Simulation summary

r2SCANh gives CdAg₂SiS₂Se₂ in C2, no. 5 (biaxial ε∥ = +1.6%, (001) plane) a calculated energy band gap of 1.66 eV. optB88-vdW gives Nb₂CoSi₂ in C2/m, no. 12 (remark: doubtful: it includes the strain energy of another functional's geometry) a formation energy of -0.58 eV per atom. PBEsol predicts that Ag₃TiHf in P4mm, no. 99 (using the HfTiCu₃ cell parameters) has an electronic density of states near the Fermi level (within about 0.2 eV) of 0.482 states/eV per atom, a spin polarization near EF of 0.72 % and a largest local magnetic moment (spin contribution) of 0.352 μ_B. MACE-MPA-0 (machine-learned potential) predicts that Al₅NiFe₄ in P4/mmm, no. 123 has a compression modulus of 153 GPa. PBEsol gives NaSeO₄ in P1̄, no. 2 a median photon energy hν for optical transitions of 8.701 eV. rVV10 predicts that C₁₄H₁₄N₄O₆ in P1̄, no. 2 (-1.5% [100] uniaxial strain) has an energy relative to the unstrained structure of 0.138 meV per atom and a σ (uniaxial, tension positive) of -0.148 GPa. PET-OMat-S (machine-learned potential) gives Al₇Ru₂Pt₅ in Cmmm, no. 65 a minimum optical phonon frequency ω_min at the Γ point (imaginary modes negative) of 39.86 cm^-1. PET-OMat-S+D3(BJ) (machine-learned potential) gives He (helium) in Fm3̄m, no. 225 a mean atomic volume of 11.1 Å3/atom. B3LYP predicts that PrSCl in P4/nmm, no. 129 ([110]–[001] shear strain: +2.4%) has a largest local magnetic moment (spin contribution) of 1.912 μ_B. r2SCAN+rVV10 gives SrAsH in R3m (+1.5% biaxial strain in the (0001) plane, other dimensions held) a hole effective mass (harmonic mean over directions) of 0.287 m0, a median photon energy hν for optical transitions of 4.538 eV, an energy relative to the unstrained structure of 2.692 meV per atom and an average in-plane stress (tensile positive) of 1.346 GPa. r2SCAN predicts that Mo₂SSeTe₂ in R3m, no. 160 has a me* of 0.86 m0. HSE06+D3 gives Si₂H₆Zn in P2₁/c, no. 14 a mean atomic volume of 13.5 Å3/atom. vdW-DF2 predicts that bcc uranium has an electronic density of states near the Fermi level (within about 0.2 eV) of 4.952 states/eV per atom and a mean Fermi velocity ⟨vF⟩ of 2.400 10⁵ m/s. In the lab, KTaO3 (Pm-3m) shows a Debye temperature of 311 K (single crystal). HSE06 gives KTaO3 in Cmmm a transverse wave speed cT in a polycrystalline solid of 3.217 km s⁻¹ and an elastic-constant Debye temperature TD of 450.6 K. r2SCAN gives IrCoSb₂O₈ in P1̄, no. 2 a mean atomic volume of 11.2 Å3/atom. PBEsol predicts that Zn₃CdMg₃O₇ in R3m, no. 160 (biaxial ε∥ = -2.4%, (0001) plane) has a calculated energy band gap of 0.50 eV.